First-principles data

When Pt6ScZr (space group P4/mmm) is calculated with DFT (r2SCAN), the bulk modulus is 230 GPa.
When YNiZn (space group P-62m) is calculated with DFT (r2SCAN), the bulk modulus is 94 GPa.
When MnO6Sn2 (space group P42/mnm) is calculated with r2SCAN+U, the bulk modulus is 216 GPa.
When B2GeNi5O10 (space group Pnma) is calculated with r2SCAN+U, the bulk modulus is 193 GPa.
When As2CsTe4 (space group P-1) is calculated with r2SCAN+rVV10, the bulk modulus is 16 GPa.
We ran DFT (r2SCAN) on CrTa7 (space group R-3m) and found that its bulk modulus is 185 GPa.
When LiN4Ti3 (space group Cmmm) is calculated with DFT (r2SCAN), the bulk modulus is 243 GPa.
We ran DFT (r2SCAN) on La3BiO7 (space group Cmcm) and found that its bulk modulus is 135 GPa.
When Hf2OZr2 (space group P4/mmm) is calculated with DFT (PBEsol), the bulk modulus is 143 GPa.
When ordered Ba0.5Sr0.5NbO3 (space group P4/mmm) is calculated with DFT (r2SCAN), the bulk modulus is 187 GPa.
When BeCd2Te3 (space group Cmc21) is calculated with DFT (r2SCAN), the bulk modulus is 46 GPa.
When Pd2Si3Y3 (space group Cmcm) is calculated with DFT (r2SCAN), the bulk modulus is 103 GPa.